{"compound": "N1 O3 Pb1 Tl1", "space_group": "C2/m", "method": "DFT (PBEsol)", "net magnetic moment μ [μ_B/atom]": 0.00}
{"compound": "NaLi3Au2Bi2", "space_group": "Pm", "method": "DFT (r2SCAN)", "mass density [g cm⁻³]": 7.80, "formation energy ΔEcp relative to the most competing phases [meV per atom]": 25, "cohesive energy per atom [eV/atom]": 2.60, "total DOS at the Fermi energy [per eV per atom]": 0.03}
{"compound": "Ti4Ta5C8O2", "space_group": "P-3m1", "method": "r²SCAN+rVV10", "mass density [g cm⁻³]": 9.64, "cohesive energy per atom [eV/atom]": 7.97, "total DOS at the Fermi energy [per eV per atom]": 0.284}
{"compound": "As2 Pt1 Si2", "space_group": "Cc", "method": "r²SCAN+rVV10", "mass density [g cm⁻³]": 7.12, "formation energy ΔEcp relative to the most competing phases [meV per atom]": 13, "cohesive energy per atom [eV/atom]": 4.75, "total DOS at the Fermi energy [per eV per atom]": 0.01}
{"compound": "CdF3", "space_group": "Im-3", "method": "DFT (PBE)", "mass density [g cm⁻³]": 3.77, "formation energy ΔEcp relative to the most competing phases [meV per atom]": 116, "cohesive energy per atom [eV/atom]": 2.57, "total DOS at the Fermi energy [per eV per atom]": 0.41}
{"compound": "Ni1 Si1 U1", "space_group": "Pnma", "system": "compare: mixture", "method": "RPBE against the same mixture", "ΔE_RPBE vs. competing-phase mixture [meV per atom]": 36}
{"compound": "LaIrH6", "space_group": "R-3m", "method": "DFT (r2SCAN)", "E_f [eV/atom]": -0.61}
{"compound": "Mo3 Pb1 Se3", "space_group": "P63/m", "method": "DFT (r2SCAN)", "net magnetic moment μ [μ_B/atom]": 0.00}
{"compound": "Ba1 Fe2 O1 Se2", "space_group": "Pmmn", "method": "a test of r²SCAN's magnetic order (no splitting calculated)", "mean altermagnetic spin-splitting energy calculated with the HSE06 hybrid functional [eV]": 0.000}
{"compound": "Al2 B2 Ca1 O7", "space_group": "P-6", "method": "DFT (r2SCAN)", "net magnetic moment μ [μ_B/atom]": 0.00}
{"compound": "ZnCo2S4", "space_group": "C2/m", "method": "DFT (r2SCAN)", "remark": "the crystal is unstable", "energy release (−ΔE) on reactive uptake of O2 [eV per molecule]": 4.25}
{"compound": "Sr(N3)2", "space_group": "C2/c", "method": "DFT (r2SCAN)", "mass density [g cm⁻³]": 2.76, "formation energy ΔEcp relative to the most competing phases [meV per atom]": 90, "cohesive energy per atom [eV/atom]": 4.55, "measured": "Sr(N3)2 (Fddd): density 2.73 g/cm³"}